| formula | system | theory | remark | result |
|---|---|---|---|---|
| O vacancy close to the Si(111)/SiO2 interface | at a depth of 0.6 Å in amorphous SiO2 from interface 1, 2-fold coordinated by Si | DFT-HSE06 | one site in one model; this method missed its lab check | isotropic Si-29 hyperfine coupling constant of the atom with the largest spin density, charge state +1 -208.0 MHz |
| model 3 of an O vacancy near the interface of SiO2 on polar 4H-SiC faces | 5.3 Å deep in amorphous SiO2 measured from interface 1, SiO2 on the (0001) Si face of 4H-SiC, site bonded to 2 Si atoms | DFT-HSE06 | one site in one model; this method missed its lab check | isotropic Si-29 hyperfine coupling constant of the atom with the largest spin density, charge state +1 -1089.2 MHz |
| N-vacancy defect near the interface between Si3N4 and GaN(1-100) | at a depth of 1.3 Å in amorphous Si3N4 from interface 2, 3-fold coordinated by Si | DFT-HSE06 | one site in one model; the defect moves or rebonds away from this site; this method missed its lab check | isotropic Si-29 hyperfine coupling constant of the atom with the largest spin density, charge state +2 -1047.7 MHz |